Simulation summary

Q: What does r2SCAN meta-GGA give for an O atom (bonded to 4 In; 3.61 Å from the defect) at an O vacancy holding two H (charge +2; as one H on metal and a hydroxyl; the missing O was bonded to 2 In and 2 Zn; nearest metals In at 2.0 Å, Zn at 2.2 Å, In at 2.4 Å, Zn at 2.7 Å and Zn at 3.1 Å) in amorphous indium gallium zinc oxide with an atomic ratio of In:Ga:Zn = 3:1:1 (remark: such values missed their lab check; a learned potential made the glass)?
A: The C_Q(¹⁷O) is 2.16 MHz and the quadrupolar asymmetry is 0.14.

Task: estimate the RPBE//rev-vdW-DF2 result for cyclo[CCHCHCHCH]* → CHCHCHCHC* on Ru(10-15).
Answer: activation energy from the adsorbed reactant 0.78 eV

Q: What does rev-vdW-DF2 give for the reaction NH3* → NH2* + H* on Mo(110) precovered with 1.1 C6H6 per nm² (1.75 nm² cell) (remark: this method missed its lab check on clean surfaces' barriers; the clean surface's cell may differ in width)?
A: The ETS(covered) − ETS(clean), both relative to the gas phase is 0.10 eV.

Task: estimate the r2SCAN meta-GGA result for N on O's site in amorphous In-Ga-Zn oxide (In:Ga:Zn = 3:1:2) (charge 0, with N bonded to In at 2.12 Å, In at 2.17 Å, In at 2.17 Å, In at 2.46 Å) (remark: a learned potential made the glass).
Answer: AIM charge q(N) of that atom -1.17 e

Task: estimate the r2SCAN meta-GGA result for an In atom (bonded to 6 O; 3.88 Å from the defect) at an O vacancy (charge +2; the missing O was bonded to 2 Ga and 1 Zn; nearest metals Zn at 1.6 Å, Ga at 2.4 Å, Ga at 2.7 Å, Zn at 3.5 Å and Ga at 3.5 Å) in amorphous indium gallium zinc oxide with an atomic ratio of In:Ga:Zn = 2:3:1 (remark: not checked against measurements; a learned potential made the glass; without the cell's charged background, about 0.2 eV higher per unit of positive charge; with the core hole its sign may differ).
Answer: In 1s binding energy shift without final-state effects, relative to the In average in the defect-free film 0.17 eV and initial-state In 1s core-level binding energy shift relative to the same atom in the defect-free structure 0.34 eV

Q: What does DFT-LDA give for rutile TiO2 with 1 Al for Ti and 1 interstitial H in 8 formula units (lowest arrangement found, (110) film clamped to the lattice of IrO2, space group P1, the ideal rutile cell's axes a ≤ b) (remark: the same calculation in r2SCAN+rVV10 missed its lab check; the cell is polar, so this may be a frozen ferroelectric's response; r2SCAN+rVV10 missed a lab check of how strain shifts anatase's soft mode; undoped rutile TiO2 comes out much too soft)?
A: The ω_soft (E ∥ a) is 143 1/cm, the soft-mode frequency along the b axis is 85 1/cm, the frequency of the c-polarised soft phonon is 113 1/cm, the fraction of the a-axis ionic permittivity due to the soft mode is 0.19, the b-axis soft-mode contribution normalized to the b-axis ionic dielectric constant is 0.17 and the relative contribution of the soft mode to the lattice dielectric constant along c is 0.14.

Task: estimate the DD-RSH-CAM result for Pd on Si's site in alpha-Si3N4 (space group P31c) (on the 6c site with 4 N neighbours at a mean 1.74 Å) (remark: less sure for a partly filled d or f shell).
Answer: (2-/3-) defect level above the top of the valence band 5.28 eV, (2-/3-) defect level below the bottom of the conduction band 1.97 eV, (3-/4-) defect level above the top of the valence band 5.57 eV and (3-/4-) defect level below the bottom of the conduction band 1.68 eV

Task: estimate the transition-state theory on HSE06-D3(BJ)//r2SCAN+rVV10 result for the reaction NH2* + BuSH → SBu* + NH3 (BuSH = butanethiol) on alpha-cristobalite SiO₂(101) with 4.9 surface NH₂ sites/nm² (supercell area 1.63 nm², p_gas = 10 Pa) (remark: r2SCAN+rVV10 missed its lab check on sticking probabilities; a higher saddle may lie on the way; the slab has a lower form; the surface is metastable, as it has a lower form).
Answer: log10 of the net rate per site in s⁻¹ at 150 °C, ignoring competing reactions -6.7, log10 of the net rate per site in s⁻¹ at 250 °C, ignoring competing reactions -5.8, log10 of the net rate per site in s⁻¹ at 350 °C, ignoring competing reactions -5.2 and log10 of the net rate per site in s⁻¹ at 450 °C, ignoring competing reactions -4.8